Simulation summary

1. Y₃Pt₁₂Ga (P4/mmm, No. 123): r2SCAN mean Bader charge on yttrium atoms 1.80 e, mean Bader charge on platinum atoms -0.53 e, mean Bader charge on gallium atoms 0.98 e
2. Mg₄Co₅Te₃O₁₈ (C2/c, No. 15): r2SCAN+U mean Bader charge on magnesium atoms 1.76 e, mean Bader charge on cobalt atoms 1.41 e, mean Bader charge on tellurium atoms 3.45 e, mean Bader charge on oxygen atoms -1.36 e
3. Ni8AlB2 (C2/m): r2SCAN mean Bader charge on nickel atoms -0.18 e, mean Bader charge on aluminum atoms 1.94 e, mean Bader charge on boron atoms -0.25 e
4. C11H14ClN3O (P21): r2SCAN+rVV10 mean Bader charge on carbon atoms 0.22 e, mean Bader charge on hydrogen atoms 0.24 e, mean Bader charge on oxygen atoms -1.26 e, mean Bader charge on nitrogen atoms -1.27 e, mean Bader charge on chlorine atoms -0.78 e